According to r²SCAN molecular dynamics, the recoil ejection of SiH2 from the surface of H-terminated Si(100)-(2×1) (one H per dimer atom) after addition of 0.8 HCl per nm² (1.18 nm² cell, 0 K, one simulation of a 6.438 eV kick along the outward normal to the whole SiH2 unit, which is anchored by 2 Si-Si bonds and whose Si sits 1.78 Å below the top atom) has a peak force opposing SiH2 ejection of 3.58 eV/Å, a SiH2 rise at max. force of 0.97 angstrom, an ejection angle from the surface normal as the SiH2 clears the surface of 24 degrees, a lateral KE of the ejected SiH2 as it comes clear of 0.02 eV, a rotational and vibrational kinetic energy of SiH2 on leaving the surface of 0.25 eV and a kinetic energy E_k of the slab as the SiH2 comes free of the surface of 0.82 eV.